According to r2SCAN+rVV10, PtGeSe3 (C2/m) has an energy above the ground-state hull of 80 meV atom⁻¹, a cohesion energy of 4.00 eV per atom, a ρ of 6.79 g/cc and a formation energy per atom including spin-orbit coupling of -0.326 eV per atom.
At the r2SCAN+rVV10 level, C4H6FN3Zn (I-42d) shows an average Bader charge of Zn of 1.37 e, an average Bader charge of C of 0.53 e, an average Bader charge of N of -1.01 e, an average Bader charge of H of 0.05 e and an average Bader charge of F of -0.79 e.